DFT results

CdZn5SeTe5 in P3m1, P-on-Se substitution, 1 in 4
functional: PET-OMat-S (machine-learned potential)
energy of substitution: 1.3 eV

rhombohedral indium oxide, Be-on-In substitution, 1 in 12
functional: PBEsol
total spin magnetic moment of the cell: 1 μB
maximum local spin moment: 0.216 μB